Calculated properties

crystal	system	theory	remark	isotropic hyperfine constant a of yttrium-89 [MHz]	A_dip(⁸⁹Y) (A∥ = A_iso + 2A_dip) [MHz]
bixbyite Y₂O₃	scandium dopant on an yttrium site (ScY), charge +1, spin 1/2, on the Y site with 6 O at a mean 2.28 Å, about C1 symmetry, nucleus: Y with 6 O at 2.16 to 2.64 Å, 2.64 Å from the atom with the most spin	r²SCAN on HSE06 geometries	the isotropic part lacks core polarization	8.15	-1.41